First-principles data

When SrLa2Al2CrO9 [I4/mmm] is calculated with HSE06, the volume per atom is 10.9 Å^3/atom. We ran r2SCAN+U on Ti2RuO5 [#15] and found that its volume per atom is 10.6 Å^3/atom.